Simulation summary

amorphous InGaZnO4 quenched at 270 K/ps, H atom (neighbours Ga at 1.58 Å (which has 3 O); nearest O at 2.78 and 2.79 Å) at an O vacancy holding one H (charge +1; as H on metal; the missing O was bonded to 2 In and 1 Ga; nearest metals Ga at 1.9 Å, In at 2.1 Å, In at 2.5 Å, Ga at 3.5 Å and In at 3.5 Å) by LAK on r2SCAN geometries (remark: such values missed their lab check, which had only other elements; a learned potential made the glass) → nuclear quadrupole coupling constant C_Q of ²H 0.075 MHz, quadrupolar asymmetry parameter ηQ 0.07
Ru(0001) with one Ru atom 2.1 Å below the surface replaced by Sc by r2SCAN+rVV10 on rescaled rev-vdW-DF2 geometries (remark: the same calculation in rev-vdW-DF2 missed its lab check on pure metals) → Sc-for-Ru substitution energy vs. solid scandium and ruthenium -0.64 eV, impurity segregation energy, E(this site) − E(same site type 4.2 Å deep) -0.46 eV
alpha-quartz silica (P3_221, #154), pair made of interstitial O and Sn on the Si site, charge 0, atom: Sn with 5 O at 1.92 to 2.39 Å, part of the defect by HSE06 ΔSCF on r2SCAN geometries (remark: such values missed their lab check, which had only other elements) → Sn 3d core-level binding energy shift relative to substitutional Sn on the Si site in charge state 0 0.06 eV
bare a-HfO2 surface, surface Hf atom (bonded to 5 O; 0.8 Å below the surface's top heavy atom) by r2SCAN+rVV10 (remark: one small patch, and a learned potential made the glass) → shortest Hf–O bond length 1.99 angstrom, longest Hf-O bond distance 2.26 angstrom
Mo (molybdenum) (Im-3m, #229), freestanding 3 nm thick membrane with (100) surface orientation, made, 19 monolayers by PBEsol + non-self-consistent spin-orbit coupling on rescaled r2SCAN geometries → density of states at the Fermi level 0.608 states/(eV atom)
Si(100)-(2×1), with one Cl on each dimer atom, etch step Cl2(g) → Cl (held as an anion, near the surface but with no covalent bond to it) + Cl (on the site's own Si and its neighbour Si), with the surface's Si-Si parted (the first reaction of Cl2 near the Si-Si back bond of (*Si)2(*SiCl)SiCl), 1.18 nm² cell by HSE06-D3(BJ)//r2SCAN+rVV10 with a ωB97M-V cluster correction (remark: r2SCAN+rVV10 missed its lab check on barriers; another bond may react more easily) → intrinsic activation energy (relative to the adsorbed reactant) 0.98 eV, ΔETS (relative to the separated reactants) 0.80 eV, reverse reaction barrier 0.73 eV, overall barrier (largest rise from any state to a later one) 0.98 eV
single gas-phase pair of neutral Ni and Nb atoms, energetically lowest electronic state obtained by scalar-relativistic r2SCAN → ΔE from the lowest to the next-lowest electronic configuration found at R = 0.35 Å 0.92 eV, ΔE from the lowest to the next-lowest electronic configuration found at R = 0.45 Å 0.04 eV, ΔE from the lowest to the next-lowest electronic configuration found at R = 0.5 Å 0.46 eV, ΔE from the lowest to the next-lowest electronic configuration found at R = 0.6 Å 0.18 eV, ΔE from the lowest to the next-lowest electronic configuration found at R = 0.7 Å 0.20 eV, ΔE from the lowest to the next-lowest electronic configuration found at R = 0.8 Å 0.38 eV
freestanding (110)-oriented tetragonal ZrO2 (P42/nmc) thin film with a thickness of 5 cation layers, symmetry-restricted bare slab, Miller indices for a 3.6 × 3.6 × 5.2 Å cell by one-shot HSE06 on r2SCAN+rVV10 orbitals and geometries (remark: not checked against measurements; keeps its phase only while its symmetry is held; the k-mesh can miss a band edge) → electron affinity measured from the bulk EC to the mean of the two surface vacuum levels 3.02 eV
zincblende silicon carbide, B on the Si site, growth conditions chosen to minimise the dopant's formation energy, chemical potentials of -0.16 eV (B) and -0.59 eV (Si) referenced to the elements by r2SCAN with HSE06 band edges + a hydrogenic model with r2SCAN's band mass (remark: not checked against measurements) → formation energy (charge 0, Fermi level at VBM) 2.85 eV
CH3CH on Si-terminated TiSi(210) (b < c < a setting) by RPBE//rev-vdW-DF2 (remark: the same calculation in rev-vdW-DF2 missed its lab check) → E_f (vs. CH4(g), H2(g)) 1.91 eV
amorphous Al2O3 with 7.2 OH per 100 Å² of surface, MoO2Br2 adsorbed on a full inhibitor layer of bis(dimethylamino)dimethylsilane (bound by SiMe2(NMe2)2 + H* → SiC4H12N* + C2H7N; 1.8 per nm²), less one molecule per cell,, 1.11 nm² periodic slab model by transition-state theory on optB88-vdW//r2SCAN+rVV10 (remark: not checked against measurements; one patch of a glass that a learned potential made; the slab has a lower form; with estimated vibrations) → Arrhenius E_des for intact molecular desorption at 400 °C 1.43 eV, log10 k_des (k_des in s⁻¹) for desorption of the intact molecule at 250 °C 4.6, log10 k_des (k_des in s⁻¹) for desorption of the intact molecule at 400 °C 7.7, log10 k_des (k_des in s⁻¹) for desorption of the intact molecule at 550 °C 9.6